Calculated properties

Q: What does r2SCAN give for SrCa₃Pd₄In₂ [P1, #1]?
A: The mean density of states in a window of roughly ±0.4 eV centred on EF is 0.410 states/eV per atom and the excess enthalpy over a mechanical mixture of C2/c Sr₂Pd₂In and C2/c Ca₂Pd₂In is 6.015 meV atom⁻¹.